First-principles data

Task: estimate the r2SCAN+rVV10 result for the etch step *W + *OH + HCl(g) → *W-Cl + H2O(g) (HCl turning OH into H2O; once the site has reacted with 1 HCl) on W(110), with half a layer of O in threefold hollows (2×1) (simulation cell with a 1.13 nm² cross-section parallel to the surface).
Answer: length of the newly formed W-Cl bond in the product 2.50 Å

Q: What does GGA-PBEsol give for Pt on Mo's site next to a vacancy of Mo in Mo [Im-3m] (in the lowest form on its migration path) (remark: a rival form or path lies close; this method missed its lab check)?
A: The algebraically smallest eigenvalue of P_ij, the elastic dipole tensor (positive if the crystal expands) is -14.3 eV, the second-largest principal component of the elastic dipole tensor (positive if the defect expands the lattice) is -11.0 eV and the largest principal value of the elastic dipole tensor (positive for lattice expansion) is -11.0 eV.